DFT results

[r2SCAN] Ba₂InSn (Cm), -1.5% [100] uniaxial strain: longest distance from In to its first shell of neighbours = 2.943 Å, mean transverse strain = 0.426 %
[r2SCAN] Zn4InPbSi2As8 (Amm2), -1% uniaxial strain along [010]: longest distance from In to its first shell of neighbours = 2.634 Å, mean transverse strain = 0.371 %
[r2SCAN] LaIn2BiSe4 (P2/m), +1.2% biaxial strain in the (010) plane: longest distance from In to its first shell of neighbours = 3.350 Å, strain normal to the (010) plane = -0.802 %
[r2SCAN] AuIn₂ (Pnma), -2% isotropic strain within the (010) plane: longest distance from In to its first shell of neighbours = 3.582 Å, strain normal to the (010) plane = 3.091 %